First-principles data

hybrid DFT (HSE06) run on corundum (alumina), Ir-on-Al substitution, charge +1, spin 1/2, about C3 symmetry, nucleus: Al with 6 O at 1.81 to 2.07 Å, 2.72 Å from the atom with the most spin finished: aluminum-27 nuclear quadrupole coupling eQV_zz/h = 7.41 MHz, quadrupolar asymmetry parameter ηQ = 0.00, spin-up minus spin-down electron count in the atom's Voronoi cell = 0.001 electrons, atomic d spin population ρd (PAW sphere) = -0.001 electrons
DD-PBE0 on HSE06 geometries run on aluminum nitride, Ti-on-Al substitution, charge -1, spin 1, about C3v symmetry, nucleus: Al with 4 N at 1.89 to 1.93 Å, 4.73 Å from the atom with the most spin finished: aluminum-27 nuclear quadrupole coupling eQV_zz/h = 2.39 MHz, spin-up minus spin-down electron count in the atom's Voronoi cell = 0.001 electrons